First-principles data

We ran optB88-vdW//rev-vdW-DF2 on scission of surface-bound CH2CCH into surface-bound CH2C and CH on Ir(111) (remark: the same calculation in rev-vdW-DF2 missed its lab check) and found that its activation energy from the adsorbed reactant is 0.85 eV.
When the reaction O-Ru(C5H5)* + H2O + H2O → O-Ru(OH)* + CpH + H2O (co-reactant's ligand exchange; following O-H* + RuCp2 → O-Ru(C5H5)* + CpH; the grafted Ru is bonded to one O and one OH of the surface) on α-cristobalite SiO2(101) terminated by 4.9 non-geminal single silanol groups per nm² (1.63 nm² cell) is calculated with r2SCAN+rVV10, the Ru-O bond length of the newly formed bond in the product is 1.94 angstrom.
We ran ωB97M(2)//PBE0-D3(BJ) on the gas-phase reaction Hf(nPr)4 → HfH(nPr)3 + propene (remark: not checked against measurements) and found that its reaction enthalpy at 298 K is 122.3 kJ/mol.
We ran TASK on r2SCAN+rVV10 geometries on a shorted capacitor of tetragonal (P4mm) BaTiO3 (001) between Ir(001) electrodes (17 cation planes thick, ending in TiO2, fcc Ir strained to fit the film, abrupt single-domain model) (remark: the same calculation in r2SCAN+rVV10 missed its lab check; carriers spilled into the film in r2SCAN+rVV10, so barriers and fields reflect a pinned band edge, not the interface; includes any change in the interface's bonding) and found that its ΔΦ_B for electrons (P away from electrode − P toward electrode) is 0.82 eV.